DFT results

Li19Cu2Zn3Si8 (space group P-4) was studied in PBEsol, where its shear modulus equals 42 GPa and its Young's modulus equals 98 GPa.
NaGaGeSe4 (space group I-4) was studied in r2SCAN+rVV10, where its shear modulus equals 12 GPa and its Young's modulus equals 31 GPa.
Cs4FeWO8 (space group P21/m) was studied in r2SCAN+U, where its shear modulus equals 11 GPa and its Young's modulus equals 28 GPa.
Within r2SCAN, La6(B3O9)(BO3)3 (space group Pm) is found to have a shear modulus of 61 GPa and a Young's modulus of 156 GPa.
Ba3Dy2Ag2O5Te2 (space group I4/mmm) was studied in r2SCAN+rVV10, where its shear modulus equals 35 GPa and its Young's modulus equals 91 GPa.
scandium monotelluride (ScTe) (space group Fm-3m) was studied in r2SCAN+rVV10, where its shear modulus equals 33 GPa and its Young's modulus equals 86 GPa.
ZnBe2Se3 (space group I-4m2) was studied in r2SCAN+rVV10, where its shear modulus equals 45 GPa and its Young's modulus equals 113 GPa.
Within r2SCAN+U, NaPb2Mn2V3O12 (space group I41/acd) is found to have a shear modulus of 39 GPa and a Young's modulus of 104 GPa.